First-principles data

| Compound | Space group | Case | Functional | Remark | Result |
|---|---|---|---|---|---|
| vacancy-compensated Mg-doped Pca2₁ Hf0.5Zr0.5O2, Mg on 3.12% of cation sites and vacancies on 1.56% of O sites | - | (111) film at 0% biaxial strain, one quasi-random Zr16Hf15MgO63 cell, uniform polarization reversal with the polar and spacer layers swapping roles | r2SCAN meta-GGA | not checked against measurements | switching barrier 56.4 meV per formula unit; energy of the reversed state relative to the start, with the dopants left in place 17.7 meV per formula unit; spontaneous polarization (half the charge switched along c) 48.2 μC/cm² |
| low-cristobalite SiO2(101) with 4.9 single silanol groups per square nanometre | - | reaction Sn-O-H* + Hf(NMe2)4 → Sn-O-Hf(NMe2)3* + HNMe2 (next cycle's ligand exchange; following O-H* + SnCl4 → O-SnCl3* + HCl and then O-SnCl3* + H2O → O-SnCl2(OH)* + HCl and then O-SnCl2(OH)* + H2O → O-SnCl(OH)2* + HCl and then O-SnCl(OH)2* + H2O → O-Sn(OH)3* + HCl; the grafted Sn is bonded to one O and one OH of the surface), 1.63 nm² cell | rev-vdW-DF2//r²SCAN+rVV10 | not checked against measurements | adsorption energy before reaction (negative if bound) -2.23 eV |
| Al3Sc(111) slab with one Br atom substituted at the Al site 4.9 Å below its Al/Sc-terminated surface | - | - | rev-vdW-DF2 | - | height of Br above the clean surface's top atoms -4.74 Å; displacement of Br from the lattice site 0.26 Å; distance from Br to the nearest Sc 2.79 Å; distance from Br to the nearest Al 2.94 Å; Bader charge of Br -0.94 e; largest displacement of a host atom 0.29 Å |
| thermal ALD of Mo on Mo(110) from MoHCp(CO)3, then HI, then H2 | - | doses: 10 Pa for 2 s then 100 Pa for 10 s then 100 Pa for 10 s, with 5 s purges | a mean-field microkinetic model on r²SCAN+rVV10//rev-vdW-DF2 (worse than guessing on published processes) | this model missed its lab check; the model has no sink for the precursor's carbon, so any that stays limits growth; no growth of Mo, with solid C favoured; that may be false, as this functional puts deposition too far uphill | net Mo growth per cycle (100 °C) 0.00 atoms/nm² |
| monoclinic zirconium dioxide | - | oxygen-site tellurium, on the O site with 3 Zr neighbours at a mean 2.09 Å, net spin 0 μB at charge 0 and 1 μB at charge -1 | DD-r²SCAN | the host also self-traps holes; such values missed their lab check | vertical emission energy if radiative (hole capture at charge -1) 4.42 eV |
| cubic yttria | - | arsenic in an interstitial position, with the pure elements as reservoirs | r²SCAN with HSE06 band edges | a lower state may be missing; not checked against measurements | formation energy with Fermi level in mid gap 4.46 eV; most stable charge with Fermi level in mid gap 1 e |
| a-In–Ga–Zn–O with cation ratio In:Ga:Zn = 3:2:1 | - | O atom (bonded to 2 In and 1 Ga at 1.83 to 2.11 Å), defect-free, quenched sample 1 | LAK on r²SCAN geometries | such values missed their lab check; a learned potential made the glass; the sign means little, as η is near 1 | quadrupole coupling C_Q of ¹⁷O -3.95 MHz |
| surface reaction ZnCl(ads) + H(ads) → Zn(ads) + HCl(ads) on Co(0001) | - | - | r²SCAN+rVV10//rev-vdW-DF2 | this method puts whole depositions too far uphill | reaction energy (each species adsorbed separately) 1.79 eV |
| 1,2,4-triazole adsorbed on 4H-SiC(0001), with one OH on each top Si atom | - | coverage 1.02 per nm², intact | r²SCAN+rVV10 | an idealized termination | net Bader charge on the adsorbate 0.03 e; vacuum level shift on adsorption 0.31 eV |
| AlN (wurtzite), Be content 16.7% and Zr content 16.7% of cation sites | - | stress-free, one quasi-random Al32Be8Zr8N48 cell, single domain | DFT (PBEsol) | not checked against measurements | piezoelectric constant e33 2.41 C/m²; piezoelectric constant e31 -0.50 C/m²; piezoelectric constant e15 -0.21 C/m²; piezoelectric constant e31,f of a clamped film -1.74 C/m² |
| reaction MoBr* → Mo* + Br* on Si-terminated tetragonal MoSi2(112) precovered with 7.3 Si per nm² | - | 1.24 nm² cell | harmonic transition-state theory on rev-vdW-DF2 | this method missed its lab check on clean surfaces' barriers; the search may have missed a lower arrangement of the layer; only an estimate, as no saddle converged | log10 of the forward rate constant in s⁻¹ (200 °C) 8.7; log10 of the forward rate constant in s⁻¹ (300 °C) 9.3; log10 of the forward rate constant in s⁻¹ (400 °C) 9.8 |
| gas-phase electron-impact dissociative ionization e + AlH2(PH3) → AlH(PH3)⁺ + H + 2e | - | - | B2GP-PLYP-D3(BJ)//ωB97X-D3(BJ) | not checked against measurements | thermochemical threshold energy at 0 K 9.18 eV |
| a-Si3N4 with 4.3 NH2/nm² and 4.3 NH/nm² | - | reaction Mo(cht)(CO)3 → Mo(cht)(CO)2* + CO (Mo(cht)(CO)3 = tricarbonyl(cycloheptatriene)molybdenum) at a full inhibitor layer of butanal (bound by butanal → C4H8O*; 0.9 per nm²), 1.16 nm² cell | r²SCAN+rVV10 | not checked against measurements; its edge-sharing tetrahedra may be unusually reactive; one patch of a glass that a learned potential made; the slab has a lower form | reaction energy (from the separated reactants to the adsorbed products) -0.03 eV; reaction energy (from the separated reactants to the separated products) 0.20 eV |
| a-In–Ga–Zn–O with cation ratio In:Ga:Zn = 3:1:2 | - | In atom (bonded to 5 O; to 6 O without the defect; 3.63 Å from the defect) at interstitial H (charge -1; as a hydroxyl; nearest metals Zn at 2.2 Å, In at 2.4 Å, In at 2.6 Å, In at 2.7 Å and Ga at 3.0 Å) | r2SCAN meta-GGA | such values missed their lab check, which had only other elements; a learned potential made the glass; metals trap two of the electrons, and in HSE06 such forms are almost never as stable as charge +1 | quadrupole coupling C_Q of ¹¹⁵In -191 MHz; field-gradient asymmetry η 0.71 |
| bare Ge(100) slab with p(2×2) dimer buckling | - | C atom (bonded to 3 H and O) of intact adsorbed MeOH, coverage 0.78 per nm² | r²SCAN ΔSCF on r²SCAN+rVV10 geometries | less sure, as electrons probably drifted into a level that the hole pulls down | core-level C 1s binding energy (from the vacuum level of the adsorbate-free surface, calibrated to one measured line) 291.74 eV |
| atomic F adsorbed on bare C54-TiSi2(001) | - | coverage 0.64 per nm² | r²SCAN+rVV10 | the thin slab distorts; the surface is metastable, as it has a lower form | shortest bond from adsorbate F to surface Ti 1.80 Å |
| Mo native oxide, modeled as a-MoO3 with 4.1 OH/nm² | - | reaction Hacac → acac* + H* (by O-H scission; Hacac = acetylacetone (enol)), 1.46 nm² cell | HSE06-D3(BJ)//r²SCAN+rVV10 | not checked against measurements; one patch of a glass that a learned potential made; the product is barely a minimum | reaction energy (from the separated reactants to the adsorbed products) -0.55 eV |
| C2/m β-Ga2O3 as a free-standing (010) film of 10 cation layers | - | indexed on a 12.2 × 3.0 × 5.8 Å cell, at +2% biaxial strain, bare | r²SCAN+rVV10 | not checked against measurements | mean bond length in cation layer 1 (counted from the surface, mean of both faces) 1.926 Å; mean bond length in cation layer 2 (counted from the surface, mean of both faces) 1.906 Å; mean bond length in cation layer 3 (counted from the surface, mean of both faces) 1.943 Å; mean bond length in cation layer 4 (counted from the surface, mean of both faces) 1.945 Å; mean bond length in cation layer 5 (counted from the surface, mean of both faces) 1.944 Å |
| gaseous Si(O)MeCl | - | name: chloro(methyl)oxosilicon | binary-encounter-Bethe (BEB) theory on Hartree-Fock orbitals with an ωB97M-V threshold | not checked against measurements | total electron-impact ionization cross section at 100 eV 9.51 Å²; total electron-impact ionization cross section at 200 eV 7.63 Å²; total electron-impact ionization cross section at 500 eV 4.50 Å²; total electron-impact ionization cross section at 1000 eV 2.73 Å² |
| shorted MIM capacitor with a wurtzite Al0.67Sc0.33N(0001) dielectric and Pt(111) electrodes | - | 8 cation planes thick, ordered alloy with zigzag chains of the rarer cation, fcc Pt strained to fit the film, abrupt single-domain model, with Al in place of all the outermost cations at its top interface | TASK on r²SCAN+rVV10 geometries | not checked against measurements | difference between the polarities in the two interfaces' mean electron barrier (polarized up minus down) -0.26 eV |
| dissociation of adsorbed CH into C* and H* on Ru(10-11) | - | - | r²SCAN+rVV10//rev-vdW-DF2 | not checked against measurements | reaction energy (each species adsorbed separately) -0.23 eV |
| rhombohedral LAO | No. 167 | aluminum-site copper, in its lowest form at each charge | r2SCAN meta-GGA | rough, as the host's stress is far from linear; the supercell may bias an open shell's anisotropy; not checked against measurements | lowest principal value of the elastic dipole (positive if it expands the crystal) (charge -1, Fermi level at the valence band top) 8.5 eV; middle principal value of the elastic dipole (positive if it expands the crystal) (charge -1, Fermi level at the valence band top) 10.9 eV; highest principal value of the elastic dipole (positive if it expands the crystal) (charge -1, Fermi level at the valence band top) 11.9 eV |
| Mo3Si (trimolybdenum silicide) | No. 223 | Mo randomly substituted for Si, 6.2 per 100 lattice sites, or 25% of the Si sites | DFT (PBEsol) | - | density of states at the Fermi level 0.60 states/(eV atom) |
| fluorinated rutile SnO2(110) (9.3 F/nm²) | - | reaction Sn* + 4 F* + 3 SiCl4(g) → Sn vacancy + SnFCl3(g) + 3 SiFCl3(g) at a top Sn atom (originally bonded to 5 O and 1 F), 1.29 nm² cell | r²SCAN+rVV10 | this method missed its lab check on which materials etch; sensitive to the slab's thickness | overall reaction energy per atom removed 3.19 eV |
| monoclinic hafnia | No. 14 | complex formed by oxygen-site carbon and oxygen-site sulfur, charge 0, on the O site with 3 Hf at 2.04 to 2.14 Å and the O site with 4 Hf at 2.14 to 2.25 Å | r2SCAN meta-GGA | - | Bader charge of Hf (one atom 2.1 Å from the defect's centre) 2.48 e; Bader charge of O (one atom 2.4 Å from the defect's centre) -1.34 e; Bader charge of O (one atom 2.6 Å from the defect's centre) -1.30 e; Bader charge of Hf (one atom 2.6 Å from the defect's centre) 2.55 e; Bader charge of O (one atom 2.7 Å from the defect's centre) -1.29 e; Bader charge of Hf (mean over 2 atoms 2.7 Å from the defect's centre) 2.55 e |
| Sb2Te3 (antimony(III) telluride) | No. 166 | mode I cleavage on (0001), tetradymite structure | r²SCAN+rVV10 | this method missed its lab check; leaves out plastic flow and lattice trapping | Griffith mode-I fracture toughness (lowest over the crack front's directions) 0.107 MPa m^0.5; Griffith mode-I fracture toughness (highest over the crack front's directions) 0.109 MPa m^0.5 |
| a-SrTiO3 | - | reaction Sr-O + H2O → Sr-OH + H-O of one molecule with one Sr-O bond, at one 2.65 Å bond picked as typical, with the attacked Sr bonded to 7 O, and the leaving O to 1 Ti and 3 Sr at angles of 101°, 116° and 125° to the bond | rev-vdW-DF2 on r²SCAN+rVV10 geometries | not checked against measurements; a learned potential made the glass; other bonds change too; the search is unsure in glasses with a metal | energy of the molecule beside the bond before it reacts (relative to the free gas and the empty glass) 0.27 eV |
| free pair of neutral potassium and strontium atoms | - | lowest electronic state found, head-on collision, by centre-of-mass energy | scalar-relativistic PBE0 | not checked against measurements | distance of closest approach (at 1 eV) 2.954 Å; distance of closest approach (at 3 eV) 2.330 Å; distance of closest approach (at 10 eV) 1.831 Å; distance of closest approach (at 30 eV) 1.461 Å; distance of closest approach (at 100 eV) 1.098 Å; distance of closest approach (at 300 eV) 0.815 Å |
| CoSi (cobalt monosilicide) | No. 198 | suspended (100)-oriented film, 0.44 nm in thickness,, 8 atomic layers, both faces Co/Si-terminated and cut 0.87 Å above the next Co/Si layer, 300 K, current along the more conductive in-plane <100> axis | PBEsol on rescaled r²SCAN geometries | not checked against measurements; the relaxation wasn't fully converged; functionals differ widely on its moments | ballistic conductance per width 2.05 G₀/nm; ballistic conductance per cross-sectional area 0.361 ×10¹⁵ S/m²; ratio to the bulk's ballistic conductance per area 4.78; ratio to the bulk's conductivity (at the same constant relaxation time) 5.50 |
| polar orthorhombic (Pca21) HfO2 with Y on 6.25% of the cation sites and Nb on 6.25% of the cation sites | - | (001) film at -2% biaxial strain, one quasi-random Hf28Y2Nb2O64 cell, single domain, axis 1 the long one and 3 along the polarization as counted from fluorite | DFT (PBEsol) | not checked against measurements | piezoelectric constant e33 -0.75 C/m²; piezoelectric constant e31 -0.92 C/m²; piezoelectric constant e32 -1.45 C/m²; piezoelectric constant e15 -0.02 C/m²; piezoelectric constant e24 0.88 C/m² |
| free pair of neutral copper and iridium atoms | - | lowest electronic state found, spin-unrestricted | scalar-relativistic Hartree-Fock | unlike r2SCAN's | net number of unpaired spins (0.7 Å apart) 2; net number of unpaired spins (0.8 Å apart) 2; net number of unpaired spins (0.9 Å apart) 2; net number of unpaired spins (1 Å apart) 2; net number of unpaired spins (2.2 Å apart) 4 |
| substitutional N at the O site in a-InGaZnO with In:Ga:Zn = 1:2:1 | - | at an O site originally bonded to Ga at 1.85 Å, Ga at 1.86 Å, In at 2.22 Å, Fermi level at the conduction band minimum, against ½N2 and ½O2 | HSE06 hybrid DFT | a learned potential made the glass; not checked against measurements, and a related check on crystals missed; one site in one model; includes a lasting rearrangement of the glass | formation energy (charge +1) 5.68 eV; formation energy (charge -1) 3.75 eV |